Formula & System & Theory & Remark & Subl. enthalpy (298 K) [kJ mol⁻¹] \\
\hline
solid Cu(C5H2F7N2)2 (C5H2F7N2 has SMILES N=C(C(F)=C([NH-])C(F)(F)F)C(F)(F)F) & molecular solid, P$\bar{1}$, 4 f.u. per primitive cell & rev-vdW-DF2 & this method missed its lab check on differences between like compounds; this functional's sublimation energies depend on the pseudopotentials & 113.4 \\